crystal, space group, case, functional, remark, result
amorphous oxide with a metal composition of In:Ga:Zn = 1:4:1, -, "O atom (bonded to 1 In and 2 Ga; 3.13 Å from the defect) at an O vacancy holding two H (charge +2; as one H on metal and a hydroxyl; the missing O was bonded to 3 Ga; nearest metals Ga at 1.8 Å, Ga at 2.4 Å, Ga at 2.8 Å, Ga at 2.9 Å and Ga at 3.1 Å)", DFT (r2SCAN), such values missed their lab check; a learned potential made the glass, ¹⁷O C_Q 5.17 MHz; asymmetry parameter of the nuclear quadrupole interaction 0.78
bare amorphous HfO2, -, "full inhibitor layer of aniline (bound by aniline → C6H6N* + H*), 1.19 nm² cell, 1.7 molecules per nm²", r2SCAN+rVV10, one patch of a glass that a learned potential made; some protons have moved, "mean N-Hf bond length to the surface 2.24 Å; average Bader charge on each molecule's largest adsorbed fragment -0.28 e; inhibitor-induced change in the dipole moment of the cell, relative to the uninhibited surface, positive if its positive end points away from the surface 0.41 e Å"
polar orthorhombic (Pca21) Hf0.5Zr0.5O2 with Gd on 6.25% of the cation sites and F on 3.12% of the anion sites, -, "fully relaxed, one Hf15Zr15Gd2O62F2 SQS, uniform switching through the tetragonal P4_2/nmc structure", DFT (LDA), the same calculation in r2SCAN+rVV10 missed its lab check; real films switch at far lower fields, "intrinsic E_c from the steepest slope of the path (forward) 12.0 MV/cm; intrinsic switching field from the maximum slope of the energy path, backward 11.8 MV/cm"
Si dangling bond (backed by three N) with added Cl near the interface of SiO2 on Si3N4, -, 6.8 Å into the a-Si3N4 from interface 1, hybrid DFT (HSE06), one site in one model; this method missed its lab check, "A_iso(14N) of the atom with the highest spin population, q = +1 38.7 MHz"
amorphous Y2O3/amorphous SiO2 heterostructure, -, O atom (bonded to 4 Y at 2.21 to 2.25 Å; 1.3 Å into the amorphous Y2O3 from the interface) in a stack, hybrid DFT (HSE06), one small model of the interface, O IAO charge (ground state) -0.76 e
antiparallel bilayer SnSe2 halfway between the AbC AcB and AbC BaC stackings, -, "stacking order: bottom → top, anions: uppercase, applied field: D/ε0 out of plane, positive direction: up, geometry: fixed", DFT (LDA), not checked against measurements, energy at -2 V/nm measured from that of the AbC AcB stacking sequence in the same field 31.29 meV per unit cell; energy at -1 V/nm measured from that of the AbC AcB stacking sequence in the same field 31.63 meV per unit cell; energy at -0.4 V/nm measured from that of the AbC AcB stacking sequence in the same field 31.81 meV per unit cell; energy at 0 V/nm measured from that of the AbC AcB stacking sequence in the same field 31.92 meV per unit cell; energy at 0.4 V/nm measured from that of the AbC AcB stacking sequence in the same field 32.02 meV per unit cell; energy at 1 V/nm measured from that of the AbC AcB stacking sequence in the same field 32.16 meV per unit cell
OH-terminated amorphous SiO2 (4.1 OH nm⁻²), -, "tricarbonyl(trimethylenemethane)ruthenium adsorbed on a full inhibitor layer of 1,2,4-triazole (bound by triazole + OH* → C2H2N3* + H2O; 3.4 per nm²), less one molecule per cell,, 1.45 nm² periodic slab, gas held at 10 Pa", transition-state theory on HSE06-D3(BJ)//r2SCAN+rVV10, not checked against measurements; one patch of a glass that a learned potential made; the slab has a lower form; with estimated vibrations, "log10 of the equilibrium fractional coverage of the molecular (non-dissociated) precursor state at 250 °C, ignoring its reactions -7.8"
CoSi(100) slab with one Sb atom substituted at the Co site 0.1 Å below its Co/Si-terminated surface, -, optimized geometry has Sb off its nominal site, rev-vdW-DF2, "this method missed its lab check on pure metals; metastable, as the impurity lies lower away from the site; reference state: metastable, as a structure with a displaced host atom lies over 1 eV lower", segregation energy relative to the equivalent site 4.3 Å below the surface (negative if this site is favored) -5.13 eV
rutile cell of 8 TiO2 formula units with substitution of 1 La for Ti and 1 Cl for O, -, "minimum-energy arrangement among those tried, cell and ions relaxed to zero stress, Imm2, a ≤ b along the undistorted rutile axes", r2SCAN+rVV10, not checked against measurements, unit-cell dimension a 4.891 Å; unit cell parameter b 4.891 Å; c-axis lattice constant 3.054 Å; formula-unit volume 36.18 Å^3; max. cell-angle deviation from 90° 7.9 deg
amorphous InGaZnO4 of low density (5.24 g/cm³), -, "O atom (bonded to 3 In and 1 Zn; 2.53 Å from the defect) at an O vacancy holding one H (charge +1; as H on metal; the missing O was bonded to 2 In and 2 Zn; nearest metals In at 2.0 Å, Zn at 2.2 Å, In at 2.2 Å, Zn at 2.3 Å and Ga at 3.4 Å)", DFT (r2SCAN), "not checked against measurements; a learned potential made the glass; without the cell's charged background, about 0.2 eV higher per unit of positive charge; with the core hole its sign may differ", O 1s BE shift (initial state only) vs. mean O BE of the defect-free film 0.32 eV; initial-state chemical shift of the O 1s XPS binding energy from the same atom's defect-free value 0.48 eV
surface reaction Ru(TMM)(CO)3(ads) → Ru(CO)3(ads) + TMM(ads) on Ru(10-15), -, tmm: trimethylenemethane, harmonic transition-state theory on rev-vdW-DF2, this method missed its lab check on barriers; an earlier saddle may be higher; it probably has a faster way to split; no saddle was found on the path, "log10(k_f/s⁻¹) at 200 °C 12.3; log10(k_f/s⁻¹) at 300 °C 12.7; log10(k_f/s⁻¹) at 400 °C 12.9; log10(k_rev/s⁻¹) at 300 °C, per site at unit coverages 4.7; base-10 logarithm of the reactive sticking coefficient at 300 °C 0.0"
CaF2, Fm-3m, "interstitial Ni, in the growth that favours it most, with chemical potentials relative to the elements of 0 eV for Ni", r2SCAN with HSE06 band edges, a lower state may be missing; the guest may have taken a host atom's site; not checked against measurements, formation energy in the -1 charge state with the Fermi level at the valence band maximum 13.65 eV